Computed values

We ran HISS on the point defect B_C in Ti4SiC2S [P-6m2, no. 187] (substitution level 1/8) and found that its electronic DOS in a window of about ±0.4 eV centered on the Fermi energy is 0.255 states/eV per atom.
We ran HSE06 hybrid DFT on the neutral point defect V_Cu in Ga7Cu2Y3 [C2/m, no. 12] (36-atom host supercell) and found that its electronic DOS in a window of about ±0.4 eV centered on the Fermi energy is 0.292 states/eV per atom.